{"formula": "NiB/Ge(111) contact", "xc": "r2SCAN meta-GGA", "interface energy per unit area [J m⁻²]": 0.85}
{"formula": "AuGa/AlP(110) contact", "xc": "r2SCAN meta-GGA", "interface energy per unit area [J m⁻²]": 0.78}
{"formula": "Lu/In2AsP(001) contact", "xc": "r2SCAN meta-GGA", "interface energy per unit area [J m⁻²]": -2.71}
{"formula": "Lu3Si5/Si(111) contact, with interfacial Ag", "xc": "r2SCAN meta-GGA", "interface energy per unit area [J m⁻²]": 0.59}
{"formula": "IrSi/GaN(0001) contact", "xc": "r2SCAN meta-GGA", "interface energy per unit area [J m⁻²]": 1.21}
{"formula": "ScNi/N-terminated diamond(110) contact", "xc": "r2SCAN meta-GGA", "interface energy per unit area [J m⁻²]": 4.40}
{"formula": "CuS2/Si(001) contact", "xc": "r2SCAN meta-GGA", "interface energy per unit area [J m⁻²]": -0.22}
{"formula": "V3B2 on β-Ga2O3(001)", "xc": "r2SCAN meta-GGA", "interface energy per unit area [J m⁻²]": 0.87}
{"formula": "Ni4B3/AlN(10-10) contact", "xc": "r2SCAN meta-GGA", "interface energy per unit area [J m⁻²]": 2.13}
{"formula": "PdAs2/diamond(001) contact", "xc": "r2SCAN meta-GGA", "interface energy per unit area [J m⁻²]": 4.15}
{"formula": "Hf2Si on Si(001), with segregated O", "xc": "r2SCAN meta-GGA", "interface energy per unit area [J m⁻²]": 0.17}
{"formula": "NbCrN/β-Ga2O3(100) contact", "xc": "r2SCAN meta-GGA", "interface energy per unit area [J m⁻²]": -1.16}